Within HSE06 on r2SCAN geometries, a Zn atom (bonded to 5 O; 3.81 Å from the defect) at an O vacancy (charge +2; the missing O was bonded to 4 In; nearest metals In at 1.7 Å, In at 2.1 Å, In at 2.3 Å, In at 2.5 Å and Zn at 3.2 Å) in amorphous multicomponent oxide with In, Ga and Zn cations in a mole ratio of 5:1:6 (remark: such values missed their lab check; a learned potential made the glass; includes a lasting rearrangement of the glass) is found to have a ⁶⁷Zn NQCC (C_Q) of -11.8 MHz.
A Zn atom (bonded to 5 O; 3.78 Å from the defect) at an O vacancy (charge +2; the missing O was bonded to 3 In and 1 Ga; nearest metals Ga at 2.2 Å, In at 2.2 Å, In at 2.3 Å, In at 2.6 Å and Ga at 3.4 Å) in non-crystalline InGaZnO4 was studied in LAK on r2SCAN geometries (remark: such values missed their lab check; a learned potential made the glass), where its ⁶⁷Zn NQCC (C_Q) equals -12.1 MHz.
Within HSE06 on r2SCAN geometries, a Zn atom (neighbours O at 1.89, 1.95 and 1.99 Å; H at 1.66 Å; nearest metal Zn at 3.10 Å; 1.66 Å from the defect) at an O vacancy holding two H (charge 0; as two H on metals; the missing O was bonded to 4 Zn; nearest metals Zn at 1.7 Å, Zn at 1.8 Å, Zn at 2.8 Å, Zn at 2.9 Å and Zn at 3.7 Å) in amorphous oxide of Ga and Zn in the atomic ratio 1:5 (remark: such values missed their lab check; a learned potential made the glass) is found to have a ⁶⁷Zn NQCC (C_Q) of 15.6 MHz and a quadrupolar asymmetry parameter ηQ of 0.86.
A Zn atom (bonded to 4 O at 1.93 to 2.01 Å) in amorphous In-Zn oxide (In:Zn = 1:1) (defect-free, quenched sample 3) was studied in HSE06 on r2SCAN geometries (remark: such values missed their lab check; a learned potential made the glass), where its ⁶⁷Zn NQCC (C_Q) equals -18.0 MHz.
A Zn atom (bonded to 3 O and 1 H; to 4 O without the defect; 1.93 Å from the defect) at an O vacancy holding one H (charge -1; as H on metal; the missing O was bonded to 2 In, 1 Ga and 1 Zn; nearest metals In at 2.0 Å, Zn at 2.0 Å, Ga at 2.5 Å, In at 2.6 Å and Zn at 3.1 Å) in amorphous multicomponent oxide with In, Ga and Zn cations in a mole ratio of 1:3:6 was studied in r2SCAN (remark: such values missed their lab check; a learned potential made the glass; the structure isn't a minimum in HSE06; metals trap two of the electrons, and in HSE06 such forms are almost never as stable as charge +1; includes a lasting rearrangement of the glass), where its ⁶⁷Zn NQCC (C_Q) equals 42.0 MHz and its quadrupolar asymmetry parameter ηQ equals 0.23.
Within HSE06 on r2SCAN geometries, a Zn atom (bonded to 5 O at 2.03 to 2.36 Å) in amorphous multicomponent oxide with In, Ga and Zn cations in a mole ratio of 3:1:2 (pristine, quenched model 6) (remark: such values missed their lab check; a learned potential made the glass) is found to have a ⁶⁷Zn NQCC (C_Q) of -12.0 MHz.
A Zn atom (neighbours O at 1.92, 1.93 and 2.02 Å; H at 1.60 Å; nearest metal Zn at 2.64 Å; 1.6 Å from the defect) at an O vacancy holding two H (charge +2; as one H on metal and a hydroxyl; the missing O was bonded to 2 In and 2 Zn; nearest metals Zn at 1.8 Å, Zn at 2.3 Å, In at 2.5 Å, In at 2.6 Å and Zn at 2.8 Å) in amorphous oxide of In and Zn in the atomic ratio 1:3 was studied in r2SCAN (remark: such values missed their lab check; a learned potential made the glass), where its ⁶⁷Zn NQCC (C_Q) equals 14.8 MHz and its quadrupolar asymmetry parameter ηQ equals 0.69.
Within HSE06 on r2SCAN geometries, a Zn atom (bonded to 5 O at 1.92 to 2.23 Å) in amorphous In-Ga-Zn oxide (In:Ga:Zn = 1:1:2) (defect-free, quenched sample 2) (remark: such values missed their lab check; a learned potential made the glass) is found to have a ⁶⁷Zn NQCC (C_Q) of -18.7 MHz.
Within r2SCAN, a Zn atom (bonded to 4 O; 3.92 Å from the defect) at interstitial H (charge -1; as H on metal; nearest metals In at 1.8 Å, In at 2.0 Å, Zn at 3.0 Å, Zn at 3.0 Å and Zn at 3.2 Å) in amorphous In-Ga-Zn oxide (In:Ga:Zn = 1:1:4) (remark: such values missed their lab check; a learned potential made the glass; usually not the lowest form at this charge; includes a lasting rearrangement of the glass) is found to have a ⁶⁷Zn NQCC (C_Q) of 25.1 MHz and a quadrupolar asymmetry parameter ηQ of 0.51.
A Zn atom (bonded to 4 O; 3.96 Å from the defect) at an O vacancy holding one H (charge -1; as H on metal; the missing O was bonded to 2 Ga and 1 Zn; nearest metals Ga at 1.6 Å, Ga at 1.7 Å, Zn at 2.1 Å, Zn at 2.6 Å and Zn at 3.5 Å) in amorphous oxide of Ga and Zn in the atomic ratio 1:2 was studied in LAK on r2SCAN geometries (remark: such values missed their lab check; a learned potential made the glass; metals trap two of the electrons, and in HSE06 such forms are almost never as stable as charge +1), where its ⁶⁷Zn NQCC (C_Q) equals 33.6 MHz.
Within HSE06 on r2SCAN geometries, a Zn atom (bonded to 4 O; 3.76 Å from the defect) at an O vacancy (charge 0; the missing O was bonded to 1 In and 2 Ga; nearest metals Ga at 1.5 Å, Ga at 1.6 Å, In at 2.7 Å, Zn at 3.3 Å and In at 3.5 Å) in amorphous multicomponent oxide with In, Ga and Zn cations in a mole ratio of 1:3:2 (remark: such values missed their lab check; a learned potential made the glass) is found to have a ⁶⁷Zn NQCC (C_Q) of -30.3 MHz.
Within r2SCAN, a Zn atom (bonded to 4 O; 2.56 Å from the defect) at interstitial H (charge +1; as a hydroxyl; nearest metals Zn at 2.4 Å, Zn at 2.5 Å, Zn at 2.6 Å, Zn at 2.6 Å and Zn at 2.7 Å) in amorphous oxide of In and Zn in the atomic ratio 1:5 (remark: such values missed their lab check; a learned potential made the glass; includes a lasting rearrangement of the glass) is found to have a ⁶⁷Zn NQCC (C_Q) of 28.9 MHz and a quadrupolar asymmetry parameter ηQ of 0.11.
A Zn atom (bonded to 5 O; 3.28 Å from the defect) at an O vacancy (charge 0; the missing O was bonded to 2 In and 2 Zn; nearest metals In at 1.7 Å, Zn at 2.2 Å, In at 2.4 Å, Zn at 2.6 Å and Zn at 3.3 Å) in amorphous oxide of In and Zn in the atomic ratio 2:1 was studied in HSE06 on r2SCAN geometries (remark: such values missed their lab check; a learned potential made the glass), where its ⁶⁷Zn NQCC (C_Q) equals 18.5 MHz.